First-principles data

Cu5Zn4Te3O18 (C2/c) by r2SCAN → linear pressure coefficient of Eg -8.4 meV/GPa, theoretical dE_g/d ln V 1.11 eV, theoretical direct band gap deformation potential ∂Eg,dir/∂ln V 1.08 eV, volume dependence of the magnetic moment, ∂ln m/∂ln V 0.04, bulk modulus (K) 132 GPa
TiCo6Ga5 (Cmmm) by r2SCAN → n(Ga 4p) per atom summed over filled states 2.4, normalized first moment of the occupied Ga 4p projected density of states about EF -4.42 eV
Ca3PbTi4O12 (Pm) by r2SCAN → CBM effective mass 1.00 m_e
Rh6PtAl (C2/m) by r2SCAN → ε2^inter(0.5 eV) 196, ε2^inter(0.75 eV) 134, ε2^inter(1 eV) 102, ε2^inter(1.25 eV) 79, ε2^inter(1.5 eV) 57, ε2^inter(2 eV) 31
MgPd4Pt3 (C2/m) by r2SCAN → DOS at the Fermi level 1.35 per eV per atom
Sc4HfAl5 (P4/mmm) by r2SCAN → stiffness coefficient c11 128 GPa, stiffness coefficient c12 64.4 GPa, stiffness coefficient c13 71.7 GPa, stiffness coefficient c33 120 GPa, stiffness coefficient c44 90.5 GPa, stiffness coefficient c66 64.4 GPa
La2IrPtZn (P4/nmm) by r2SCAN → compression modulus 76 GPa
Ra2CePtO6 (Fm-3m) by HSE06 → theoretical direct band gap 3.12 eV, theoretical band gap in the presence of spin-orbit coupling 2.85 eV, theoretical direct gap Eg,dir with spin-orbit coupling included 2.88 eV
Na5CoO2Te (P4/mmm) by r2SCAN → n(Te 5p) per atom summed over filled states 5.3, mean energy of the filled tellurium 5p states measured from the valence band edge -2.15 eV
Ca2RhAu (P4/mmm) by r2SCAN → resistivity–mean free path product along the worst axis 23.1 ×10⁻¹⁶ Ω m²
Ba3ZnSb2O9 (P-3m1) by r2SCAN → average atomic basin volume of barium from Bader analysis 21.3 Å3, average atomic basin volume of zinc from Bader analysis 8.7 Å3, average atomic basin volume of antimony from Bader analysis 8.9 Å3, average atomic basin volume of oxygen from Bader analysis 12.8 Å3
LaIrAs2 (R-3m) by r2SCAN → Vzz at the La nucleus 5.71 ×10²¹ V/m², (Vxx − Vyy)/Vzz at the La site 0.00, magnitude of CQ(La) 28.4 MHz, frequency of the uppermost La NQR line 6.09 MHz, Vzz at the As nucleus -1.87 ×10²¹ V/m², (Vxx − Vyy)/Vzz at the As site 0.00